Calculated properties

Compound  Case  Functional  Remark  Result
a-SiO₂ with a surface OH coverage of 4.1 per nm²  reaction O-H* + Si2H6 → O-SiH2(SiH3)* + H2, simulation cell cross-section 1.45 nm²  optB88-vdW//r²SCAN+rVV10  not checked against measurements; one patch of a glass that a learned potential made; the slab has a lower form  reaction energy (from the separated reactants to the adsorbed products) -1.28 eV; reaction energy (from the separated reactants to the separated products) -1.22 eV; desorption energy of the gaseous product 0.06 eV
clean Ru(0001) surface  reaction [C7H5O]* + HfCp(NMe2)3 → NMe2* + [C7H5O]Hf(C5H5)(NMe2)2* (HfCp(NMe2)3 = (cyclopentadienyl)tris(dimethylamido)hafnium) at a full inhibitor layer of benzaldehyde (bound by benzaldehyde → C7H5O* + ½ H2; 2.5 per nm²), simulation cell cross-section 1.57 nm²  r²SCAN+rVV10  not checked against measurements; a surface atom is drawn up, over an unknown barrier  reaction energy (from the separated reactants to the adsorbed products) 1.17 eV
reaction C6H6* → CHCHCHCHCHCH* on Mo(110)  -  r²SCAN+rVV10//rev-vdW-DF2  not checked against measurements  reaction energy (each species adsorbed separately) -0.33 eV